First-principles data

r2SCAN run on amorphous InGaZnO4 of low density (5.53 g/cm³), O atom (bonded to 1 In, 1 Ga and 2 Zn; to 1 Ga and 2 Zn without the defect; 3.64 Å from the defect) at an O vacancy (charge 0; the missing O was bonded to 2 In and 2 Zn; nearest metals In at 1.6 Å, In at 1.9 Å, Zn at 2.4 Å, Zn at 3.1 Å and Ga at 3.6 Å) (remark: such values missed their lab check; a learned potential made the glass; the sign means little, as η is near 1) finished: ¹⁷O NMR quadrupolar coupling parameter C_Q = -3.42 MHz, quadrupolar asymmetry = 0.90